{"compound": "monoclinic HfO2", "system": "carbon–tin defect pair (C_{O}–Sn_{Hf}), charge state +2, 3-fold coordinated O site, C1 symmetry", "method": "RPBE at r2SCAN's lattice", "mean distance from C to 2 O neighbours (for the defect's C) [Å]": 1.420}